Formula	Symmetry	Method	Remark	Result
ScGaN2	#74	PBEsol	-	energy relative to the ordered P4/mmm structure -31.19 meV/atom
MnPd	Pm-3m	PBE	not the ground state; doubtful	spin polarization near the Fermi level -38.60 %